Computed values

DFT-PBEsol gives neutral Vac<sub>Si</sub> (site 3 of 3) in Ge<sub>2</sub>Si<sub>3</sub>Sn<sub>3</sub> in P3m1 (32-atom cell, from the pure elements) a formation enthalpy of -0.35 eV.
r2SCAN+D3(BJ)-ATM predicts that the I<sub>5</sub>Li<sub>2</sub>Rb<sub>3</sub> (010) surface in Immm (6.1 Å film) has a CBM depth below vacuum of 1.44 eV.
r2SCAN+rVV10 gives neutral Vac<sub>O</sub> in BrCl<sub>2</sub>OTa in C2/m (30-atom cell, from the pure elements) a formation enthalpy of 6.41 eV.
r2SCAN+rVV10 gives the GeMnZr (001) surface in I4/mmm (13.5 Å film) a near-Fermi-level density of states (DOS, window half-width ≈ 0.2 eV) of 0.557 states/eV per atom, a spin polarization P close to the Fermi level of -5.54 % and a largest local spin magnetic moment μ<sub>spin</sub> of 3.564 μ_B.
DFT-HSE06 predicts that CsK<sub>2</sub>Pt<sub>2</sub>RbTe<sub>4</sub> in C2 has an average distance from Rb to its 17 nearest neighbors of 4.135 Å and an average distance from Cs to its 17 nearest neighbors of 4.143 Å.
DFT-r2SCAN predicts that the (001) surface of CaZrP in P4/nmm (7.7 Å film) has an average nearest-neighbour interatomic distance of 2.883 Å, a vertical distance between the film's topmost and bottommost nuclei of 5.449 Å and a smallest interatomic separation of 2.805 Å.
DFT-r2SCAN predicts that MoO<sub>6</sub>W<sub>3</sub> in R3 has a near-Fermi-level density of states (DOS, window half-width ≈ 0.4 eV) of 0.116 states/eV per atom and an alloy formation enthalpy from the R-3c parent compounds Mo<sub>2</sub>O<sub>3</sub> and W<sub>2</sub>O<sub>3</sub> of -6.507 meV/atom.
DFT-PBEsol predicts that Br<sub>3</sub>PbTl in Cmcm has a bulk modulus K of 23 GPa.
WC gives Hg<sub>3</sub>MgSeTe<sub>3</sub> in R3m (remark: doubtful: it includes the strain energy of another functional's geometry) a heat of formation of -0.33 eV/atom.
DFT (LDA) gives NbW3Co2Ni2Ge4 in Pm (remark: doubtful: it includes the strain energy of another functional's geometry) a heat of formation of -0.21 eV/atom.
GAM gives the C<sub>5</sub>Ta<sub>4</sub>Ti (010) surface in Immm (8.8 Å film) (remark: doubtful: it includes the strain energy of another functional's geometry) a surface energy σ of 1.19 J m-2.
DFT-PBEsol gives the Bi<sub>2</sub>CsPb<sub>2</sub>Rb (010) surface in Imm2 (14.0 Å film) a CBM depth below vacuum of 3.31 eV.
DFT-PBEsol predicts that MoN<sub>2</sub>Zr in P31m has a Voigt–Reuss–Hill shear modulus of 156.1 GPa, a VRH Young's modulus of 395.5 GPa, a c<sub>11</sub> of 458.9 GPa, a c<sub>12</sub> of 203.6 GPa, a c<sub>13</sub> of 156.3 GPa and a c<sub>33</sub> of 602.3 GPa.
DFT-HSE06 gives the (101) surface of CaY2As2 in P4/mbm (10.5 Å film) a CBM depth below vacuum of 3.03 eV.
DFT-PBEsol predicts that Co<sub>12</sub>Ni<sub>3</sub>Pd in P-6m2 has an average volume per atom of 10.7 Å^3/atom.
DFT-PBEsol gives BiPtSb in P2<sub>1</sub>3 a near-Fermi-level density of states (DOS, window half-width ≈ 0.4 eV) of 0.288 states/eV per atom.
DFT-PBEsol predicts that a (10-11) film of AgCu<sub>2</sub>Sn<sub>4</sub> (about 7 Å thick (on the ordered crystal's own axes), with Bi for the outermost Sn) has an average nearest-neighbour interatomic distance of 2.674 Å, a distance between the outermost atomic planes of 6.498 Å and a minimum distance d<sub>min</sub> from a substitution site to any atom in the rest of the slab of 2.777 Å.
PET-MAD-S 1.6 (machine-learned potential) predicts that Al<sub>2</sub>Ir<sub>3</sub>RhW<sub>2</sub> in I4mm has a bulk modulus K of 230 GPa.
DFT-HSE06 predicts that neutral Vac<sub>Sc</sub> in PdSc<sub>2</sub>Zr in P4/mmm (32-atom cell, from the pure elements) (remark: doubtful: it includes the strain energy of another functional's geometry) has a formation enthalpy of 2.26 eV.
DFT-PBEsol predicts that neutral Vac<sub>S</sub> (site 2 of 2) in lanthanum sesquisulfide in C2/m (30-atom cell) (remark: doubtful: the moment doesn't fit the electron count, so bands are partly filled on this k-mesh) has a computed max. energy gap near E<sub>F</sub> of 1.637 eV and a computed E<sub>gap</sub> (HOMO-LUMO) of 0.000 eV. In experiments on undoped La2S3 (phase not stated), the band gap is 2.91 eV.
DFT-r2SCAN predicts that the CoCu<sub>2</sub>Pt<sub>2</sub> (10-11) surface in R-3m (9.2 Å film) has a near-Fermi-level density of states (DOS, window half-width ≈ 0.2 eV) of 0.677 states/eV per atom, a spin polarization P close to the Fermi level of -42.23 % and a largest local spin magnetic moment μ<sub>spin</sub> of 2.227 μ_B.
DFT-HSE06 gives S<sub>6</sub>Ti<sub>2</sub>W in P-31m a net magnetization of 0.22 μ_B/atom.
r2SCAN-L predicts that SrCaPt2SiGe5 in Amm2 (remark: doubtful: it includes the strain energy of another functional's geometry) has a heat of formation of -0.56 eV/atom.
DFT-PBEsol predicts that As<sub>4</sub>Ca<sub>3</sub>In<sub>2</sub> in C2/m (remark: doubtful) has an orientationally averaged effective hole mass (harmonic average) of 0.209 m₀.